We ran HSE06+D3(BJ) on As5P3 (P3m1) and found that its formation enthalpy is 0.1 eV per atom. We ran N12 on GaAlP2 (R3m) (-0.75% biaxial strain in the (0001) plane) (remark: without LO-TO splitting) and found that its maximum zone-center phonon frequency (no LO-TO splitting) is 456 cm-1. When B3CY2 (Imm2) is calculated with PBEsol, the volume is 11 Å^3/atom. When Br2CdClRb (P21/m) is calculated with r2SCAN, the shortest Br nearest-neighbour distance is 2.794 Å and the longest Br bond length in the first coordination shell is 2.923 Å. When NaNbO2 (R3m) is calculated with r2SCAN, the directionally averaged hole effective mass (harmonic mean) is 0.700 mₑ. When AgCaPd2Zn2 (P-3m1) is calculated with HSE03, the elastic modulus C33 is 67.38 GPa, the elastic modulus C44 is 22.90 GPa, the ν (Hill average) is 0.337, the polycrystalline longitudinal sound velocity is 3.680 km s⁻¹, the shear sound speed (polycrystalline) is 1.826 km s⁻¹ and the θD from elastic constants is 230.2 K. When BaIrF6 (R-3m) (+1.5% biaxial strain in the (11-20) plane) is calculated with SevenNet-l3i5 (machine-learned potential) (remark: without LO-TO splitting), the maximum zone-center phonon frequency (no LO-TO splitting) is 572 cm-1. When LiNbOsSn (F-43m) is calculated with MACE-MPA-0+D3(BJ) (machine-learned potential), the bulk modulus is 220 GPa. We ran Hartree-Fock on AgZn2GaSe4 (I-42m) (+2.4% uniaxial strain along [110]) (remark: without LO-TO splitting) and found that its maximum zone-center phonon frequency (no LO-TO splitting) is 249 cm-1. We ran HSE06 on Ba2Au (Cmce) and found that its volume is 52 Å^3/atom. We ran HSE06+BSE on AuIRb2 (Fm-3m) and found that its lowest direct exciton binding energy is 0.724 eV, its E_opt (first bright exciton) is 2.608 eV and its n_BSE(589 nm) is 2.529. When Mg5Ag3 (Cmmm) is calculated with r2SCAN, the formation enthalpy is -0.2 eV per atom. We ran SevenNet-0 (machine-learned potential) on Ir2NbRu4Ta (I4/mmm) and found that its shear modulus (VRH average) is 52.70 GPa, its Hill Young's modulus EH is 149.0 GPa, its elastic modulus C11 is 365.2 GPa, its elastic modulus C12 is 251.8 GPa, its elastic modulus C13 is 256.8 GPa and its elastic modulus C33 is 329.4 GPa. When CN (Pnnm) (-0.5% uniaxial strain parallel to [010]) is calculated with optB88-vdW, the lowest zone-center optical phonon frequency (negative if imaginary) is 289.6 cm-1. We ran vdW-DF2 on Hf2SSe5Sn (P3m1) (+1.6% uniaxial strain parallel to [11-20]) and found that its energy difference ΔE with respect to the unstrained lattice is 1.947 meV atom⁻¹ and its uniaxial normal stress (compression negative) is 1.399 GPa. When Pt2Pd2Mg (Immm) is calculated with optPBE-vdW, the volume is 16 Å^3/atom.